formula; functional; remark; result
glassy 74.3ZrO2·14.7TiO2·4.7Al2O3·6.3HfO2; r²SCAN+rVV10; a learned potential made the glass; "mass density ρ_m 5.478 g cm⁻³; tensile modulus 142 GPa; mean coordination of the cations 6.36; average bond length 2.092 Å; formation energy E_f -3.59 eV per atom"
glassy Si10Sb12Te19.5Se58.5; r²SCAN+D3; a learned potential made the glass; energy of formation -0.135 eV per atom
amorphous Co56Si16Zr15B13; r²SCAN; a learned potential made the glass; "mass density ρ_m 7.371 g cm⁻³; average bond length 2.545 Å; formation energy E_f -0.255 eV per atom"
glassy 41.7Ta2O5·48.5SiO2·9.8La2O3; r²SCAN; a learned potential made the glass; DC dielectric constant 13.5
glassy Si46C15N39 (mass density 2.972 g cm⁻³); r²SCAN; a learned potential made the glass; DC dielectric constant 10.5
glassy 76SnO2·11.7Ga2O3·12.3ZnO; r²SCAN; a learned potential made the glass; DC dielectric constant 14.7
glassy 46.7In2O3·20Al2O3·33.3ZnO; r²SCAN+rVV10; a learned potential made the glass; "mass density ρ_m 5.914 g cm⁻³; tensile modulus 117 GPa; mean coordination of the cations 5.10; average bond length 2.056 Å; formation energy E_f -2.11 eV per atom"
glassy 66.7SiO2·18B2O3·15.3Na2O; r²SCAN with HSE06's shift; a learned potential made the glass; "calculated optical band gap (Tauc) 6.52 eV; RI at 633 nm 1.478"
glassy Ga24Sb18Se58; r²SCAN with HSE06's shift; a learned potential made the glass; RI at 1550 nm 2.895
amorphous Al53Si25B22 oxynitride with 16% N; r²SCAN+rVV10; a learned potential made the glass; "mass density ρ_m 2.793 g cm⁻³; tensile modulus 127 GPa; mean coordination of the cations 4.04; average bond length 1.711 Å; formation energy E_f -2.66 eV per atom"
glassy 28.2Ga2O3·38.5SiO2·33.3ZnO; r²SCAN with HSE06's shift; a learned potential made the glass; RI at 633 nm 1.719
a-Fe68W14B18; r²SCAN; a learned potential made the glass; "mass density ρ_m 9.687 g cm⁻³; mean coordination number ⟨r⟩ 12.3; average bond length 2.528 Å; formation energy E_f 0.121 eV per atom"
glassy 36.6Al2O3·47.3ZrO2·16La2O3; r²SCAN; a learned potential made the glass; DC dielectric constant 17.1
glassy 43.6SnO2·21.2In2O3·20.6ZrO2·14.5ZnO; r²SCAN+rVV10; a learned potential made the glass; "mass density ρ_m 6.400 g cm⁻³; tensile modulus 115 GPa; mean coordination of the cations 5.70; average bond length 2.103 Å; formation energy E_f -2.09 eV per atom"
a-Fe55Co25Zr20; r²SCAN; a learned potential made the glass; "mass density ρ_m 7.676 g cm⁻³; mean coordination number ⟨r⟩ 12.5; average bond length 2.699 Å; formation energy E_f 0.00433 eV per atom"
glassy Ge32Se58S10; r²SCAN with HSE06's shift; a learned potential made the glass; RI at 1550 nm 2.384